Simulation summary

bond-breaking step that turns adsorbed CH$_3$C(CH$_2$)CH$_2$ into adsorbed CH$_3$C(CH)CH$_2$ plus hydrogen adatom on Al/Rh-terminated RhAl(110) by RPBE//rev-vdW-DF2 => activation barrier relative to the adsorbed reactant 0.92 eV
Si(001)-(2×1):H surface (termination intact outside the sites involved), band of the antisymmetric Si-H stretch of SiH3 bonded to Ge (4 modes per cell) at the reacting site after the step Si2H6(g) → SiH3* + SiH3* (at neighbouring atoms of two dimers in one row (bare Ge and bare Ge)), cell covering 2.4 square nanometres by r²SCAN+rVV10 (remark: the product may have lower forms) => intensity-weighted mean harmonic frequency 2213 cm⁻¹, fundamental frequency in the Morse oscillator model 2136 cm⁻¹, harmonic frequency ω of the deuterated analog (D for H) 1599 cm⁻¹
non-crystalline In-Ga oxide of metal composition In:Ga = 1:5, H atom (neighbours Ga at 1.75 Å (which has 3 O); nearest O at 2.58 and 2.80 Å; H at 0.936 Å) at an O vacancy holding two H (charge +1; as H2; the missing O was bonded to 1 In and 2 Ga; nearest metals Ga at 1.9 Å, Ga at 2.2 Å, In at 2.4 Å, Ga at 3.3 Å and Ga at 3.6 Å) by LAK on r²SCAN geometries (remark: a learned potential made the glass; this form is never the stable one in HSE06) => s contribution to the local spin moment in the PAW sphere 0.045 electrons
cyclo[C(CH2CH3)CH2CH2CH2CH2] adsorbed on Ni/Si-terminated NiSi(010) (axes b < a < c) by RPBE//rev-vdW-DF2 (remark: the same calculation in rev-vdW-DF2 missed its lab check) => formation energy w.r.t. CH$_4$(g) + H$_2$(g) 6.48 eV
a-SiO$_2$ surface with OH coverage of 4.1 nm⁻², etch step (*O)2Si(OH)2 + H2O(g) → (*O)Si(OH)3 + *OH (H2O breaking the Si-O back bond, with a neighbouring group of the surface as the proton's relay; once the site has reacted with 1 H2O), initial d(Si-O) = 1.62, 1.63, 1.63, 1.64 Å at the reacting Si, 1.64 Å bond broken, cell area 1.45 nm² by transition-state theory on RPBE//r²SCAN+rVV10 (remark: r2SCAN+rVV10 missed its lab check on barriers; one patch of a glass that a learned potential made; one site of one small amorphous model; the surface is metastable, as it has a lower form) => log10 of the reaction rate per free site in s⁻¹ from the gas phase at 1 Torr and 250 °C -14.9, log10 of the reaction rate per free site in s⁻¹ from the gas phase at 1 Torr and 600 °C -7.8, log base 10 of the per-second reaction rate constant of the adsorbed species at 25 °C -22.2, log base 10 of the per-second reaction rate constant of the adsorbed species at 250 °C -7.0, log base 10 of the per-second reaction rate constant of the adsorbed species at 600 °C 1.1
aqueous cleavage of the Si-O bond of Si(OH)-O at a corner of the cage Si4O6, whose other corners bear H (a cluster model of SiO2) by HF with H3O⁺, reactants plus 3 explicit H2O, preformed etchant complex conc. 1 M, associative mechanism by ωB97M-V/SMD//B3LYP-D4 (remark: this method missed its lab check; the change with temperature is unreliable) => ΔG‡(80 °C, largest rise from reactants or any earlier minimum) 59.8 kJ mol⁻¹, base-10 logarithm of the per-bond Eyring rate in s⁻¹ at 80 °C and a pre-associated etchant concentration of 1 mol L⁻¹ 4.0
gas-phase electron–SiH$_3$(SH) collision process yielding the SiH$_2$(SH)⁺ fragment ion, a neutral H atom and 2 free electrons by PBE0-D3(BJ)//ωB97X-D3(BJ) (remark: not checked against measurements) => thermochemical onset at 0 K 11.01 eV
amorphous In-Ga-Zn oxide (In:Ga:Zn = 2:1:1), In atom (bonded to 5 O; 3.36 Å from the defect) at interstitial H (charge +1; as a hydroxyl; nearest metals Zn at 2.3 Å, In at 2.6 Å, In at 2.7 Å, In at 2.9 Å and In at 2.9 Å) by DFT-r2SCAN (remark: such values missed their lab check, which had only other elements; a learned potential made the glass; the sign means little, as η is near 1) => ¹¹⁵In quadrupolar coupling constant C_Q -152 MHz, asymmetry parameter of the nuclear quadrupole interaction 0.96
F adsorbed on clean NiAl(110), coverage 4.3 nm⁻², simulation cell with a 0.92 nm² cross-section parallel to the surface by r²SCAN+rVV10 (remark: a rebuilt layer, which a real surface needn't reach) => average Bader charge before modification on lifted surface Al bonded to 3 added F 1.51 e, mean q$_{Bader}$(Al) after modification, lifted surface Al bonded to 3 added F atoms 2.37 e, average pre-modification Al–Ni bond distance over the unbroken backbonds of lifted surface Al coordinated to 3 added F 2.482 Å, average length of the remaining back bonds to Ni on the modified surface, for lifted surface Al binding 3 added F 2.486 Å
unsupported 6-cation-layer ZrO$_2$ (110) slab cleaved from the tetragonal P42/nmc phase, symmetry-constrained bare 1×2 slab, indexed to a 3.6 × 3.6 × 5.2 Å cell by r²SCAN+rVV10 (remark: not checked against measurements; keeps its phase only while its symmetry is held) => average bond length in cation layer 1 from the surface (averaged over both surfaces) 2.089 Å, average bond length in cation layer 2 from the surface (averaged over both surfaces) 2.136 Å, average bond length in cation layer 3 from the surface (averaged over both surfaces) 2.164 Å
substitutional F on the O site in amorphous In-Zn-O (In:Zn = 2:1), O site, originally CN = 3 with r(O–In) = 2.05, 2.11, 2.13 Å, E$_C$ − E$_F$ = 0, w.r.t. ½F$_2$ and ½O$_2$ by DFT-HSE06 (remark: a learned potential made the glass; not checked against measurements; one site in one model) => energy required to form the defect in charge state +1 -1.25 eV, energy required to form the defect in charge state -1 -0.16 eV
isolated Be⁰–La⁰ atom pair, energy: CM frame, scattering: classical, potential: repulsive part, state: lowest found by scalar-relativistic MP2 (remark: not checked against measurements; less sure, as one determinant describes the pair poorly) => momentum-transport cross section for collisions at 100 eV 2.76 Å², momentum-transport cross section for collisions at 300 eV 1.45 Å², momentum-transport cross section for collisions at 1000 eV 0.640 Å², momentum-transport cross section for collisions at 3000 eV 0.262 Å²
a shorted capacitor of tetragonal (P4mm) BaTiO3 (001) between Rh(001) electrodes, 17 cation planes thick, ending in TiO2, fcc Rh strained to fit the film, abrupt single-domain model by r²SCAN+rVV10 (remark: not checked against measurements; carriers spilled into the film in r2SCAN+rVV10, so barriers and fields reflect a pinned band edge, not the interface) => P$_⊥$(mid-film)/P$_⊥$(bulk) 76 %
hexagonal ruthenium metal [No. 194], Nb_Ru at the (0001) I2 stacking fault by RPBE on r²SCAN geometries (remark: not checked against measurements) => ΔE$_{seg}$ (site adjacent to the fault plane, nearest position, negative = segregation favored) -0.227 eV
peroxide center from intrinsic hole trapping in amorphous In$_2$O$_3$ (q = +2), on atoms up to a few Å from an O site at the VB top, whose original bonds to In measured 2.06, 2.15 and 2.17 Å, Fermi level at the CB bottom, compared with the defect-free film by HISS (remark: a learned potential made the glass; not checked against measurements, and a related check on crystals missed; one site in one model) => energy required to form the defect in charge state +2 2.67 eV
oxygen vacancy in Pt(111)/a-Al$_2$O$_3$/Pt(111) stack, in the a-Al$_2$O$_3$ dielectric, 3.2 Å from the terminating plane of the electrode at interface 1, first shell of 3 Al, density per area 9.9×10¹³ cm⁻² by DFT-HSE06 (remark: one site in one model; the defect moves or rebonds away from this site; includes a wider rearrangement of the stack; run without spin; not checked against measurements) => defect formation energy, E$_F$ set by the metal electrode, μ from the total energy of the O$_2$ molecule 2.52 eV, energy change on transferring O from this site to an interstitial site within the gate metal (negative if favorable) 3.36 eV, relocation energy of oxygen from this site to the nearest interface (negative if favorable) 1.71 eV